{"formula": "the aqueous conversion of [Ce(C2H4NO2)(OH)(H2O)5]⁺ (distorted dodecahedral, doublet, ligand bound by 1 amine N and 1 carboxyl O) to [Ce(C2H4NO2)(OH)(H2O)3]⁺ (octahedral, doublet, ligand bound by 1 amine N and 1 carboxyl O)", "case": "balanced by liquid water; ligand, in any protonation state: glycinate", "xc": "ωB97M-V/SMD//B3LYP-D4 with no outer waters", "remark": "not checked against measurements", "standard Gibbs energy change at 25 °C [kJ/mol]": 5.5}
{"formula": "amorphous In-Ga-Zn oxide (In:Ga:Zn = 3:1:1)", "case": "O atom (bonded to 2 In and 3 Zn; to 2 In and 2 Zn without the defect; 2.66 Å from the defect) at interstitial H (charge -1; as H on metal; nearest metals In at 1.8 Å, Zn at 1.9 Å, Ga at 2.7 Å, In at 2.9 Å and In at 3.3 Å)", "xc": "DFT-r2SCAN", "remark": "such values missed their lab check; a learned potential made the glass; usually not the lowest form at this charge", "quadrupole coupling C_Q of ¹⁷O [MHz]": 2.51, "field-gradient asymmetry η": 0.82}
{"formula": "the reaction Al(CH3CH(CH2)CH3)Cl2* → AlCl2* + CH3CH(CH2)CH3* on Al/Co-terminated CoAl(110)", "xc": "RPBE//rev-vdW-DF2", "remark": "no saddle, as the path falls straight to the products", "energy of the proposed path's top above the adsorbed reactant [eV]": 0.21, "energy of the proposed path's top relative to the gas-phase reactant [eV]": -0.29}
{"formula": "elementary step CH₃C(CH₂)(O)C(CH)CH₂* + O* → CH₃C(CH)(O)C(CH)CH₂* + OH* on Ru(101̄1)", "xc": "harmonic transition-state theory on optB88-vdW//rev-vdW-DF2", "remark": "the same calculation in rev-vdW-DF2 missed its lab check on barriers", "log10 of the forward rate constant in s⁻¹ (200 °C, per site at unit coverages)": -2.5, "log10 of the forward rate constant in s⁻¹ (300 °C, per site at unit coverages)": 0.3, "log10 of the forward rate constant in s⁻¹ (400 °C, per site at unit coverages)": 2.2, "log10 of the backward rate constant in s⁻¹ (300 °C, per site at unit coverages)": 5.4}